PBEsol-1/2 on O 2p and S 3p run on Cd2 O1 S1 in #33, shells: O 2p S 3p finished: ΔEg (smallest vertical gap minus band gap, PBEsol-1/2 on the O 2p and S 3p shells) = 0.00 eV